Simulation summary

* amorphous InGaZnO₄, O atom (bonded to 2 In and 1 Ga; 3.39 Å from the defect) at an O vacancy (charge 0; the missing O was bonded to 3 In and 1 Zn; nearest metals Zn at 1.6 Å, In at 1.6 Å, In at 2.3 Å, In at 2.5 Å and Ga at 3.6 Å): r²SCAN (remark: not checked against measurements; a learned potential made the glass; with the core hole its sign may differ) O 1s binding energy shift in the initial-state approximation, relative to the O mean in the pristine film -0.04 eV, initial-state O 1s core-level shift (CLS) from the same atom's binding energy in the pristine structure 0.12 eV